First-principles data

- InGaCl6, free-standing 2D crystal: GLLB-SC theoretical bandgap 6.60 eV
- Ti2PtAl3(10-10) surface (space group P63/mmc, hexagonal), 4.5 Å slab: GGA-PBEsol specific surface energy 1.79 J m-2
- Pd4Zn2SnGe (space group P4/mmm), Cd substituting for Zn (8-fold site), 1 in 8: HSE06 energy of substitution 0.51 eV
- Ta5Mo (space group Cmmm, orthorhombic): SevenNet-0 (machine-learned potential) V/N 17.8 Å³ per atom
- Al5AsSe4 (space group Immm, orthorhombic): PET-OMAD-S (machine-learned potential) V/N 19.1 Å³ per atom
- Ti2Zn3Al3 (space group Pmmm, orthorhombic): OFR2 (remark: doubtful: the average over energy may be far from the value at the Fermi level itself, and can even change the other way) DOS within ~0.4 eV of EF 0.353 states/eV per atom
- KGaPo2(101) surface (space group I4/mcm, tetragonal), 8.2 Å slab: optB88-vdW electron affinity χ 3.37 eV
- GaAl5As4Sb2 (space group P2): optB88-vdW (remark: doubtful: it includes the strain energy of another functional's geometry) ΔHf -0.43 eV/atom
- Pd3Ni3Ge2Si (space group P-62m), (10-10) surface, 21.5 Å film: HSE06 work function 4.60 eV
- Zn2Cr3AlSe8 (space group R-3m, rhombohedral), neutral Se vacancy (V(Se)) (next to 1 Al, 2 Cr and 1 Zn), 28-site supercell: HSE06 theoretical energy gap between occupied and unoccupied states 0.000 eV, total magnetic moment per cell 20 μB, largest single-site spin moment (m_max) 3.616 μB
- Pt12GaSn3 (space group P4/mmm, tetragonal), neutral Sn-on-Pt antisite defect (Sn(Pt)) (site 2 of 5), 32-site supercell: GGA-PBEsol DOS within ~0.4 eV of EF 0.497 states/eV per atom
- Au2SnBi (space group P-6m2), (11-20) surface, 4.5 Å film: BLYP work function 3.75 eV
- BaPtTe(11-20) surface (space group P63/mmc, hexagonal), 4.6 Å slab: HSE06 electron affinity χ 2.55 eV
- Zr2Ta3Ge4(100) surface (space group P21/c, monoclinic), 13.0 Å slab: HSE12 theoretical bandgap 0.00 eV
- Sn4Ge4S3Se5 (space group Pm), Sb substituting for Se (site 4 of 5), 1 in 10: HSE06 (remark: doubtful) total magnetic moment per cell 0.250 μB, largest single-site spin moment (m_max) 0.052 μB
- Ta3WCr8 (space group P3m1, trigonal): HSE06 DOS within ~0.4 eV of EF 0.648 states/eV per atom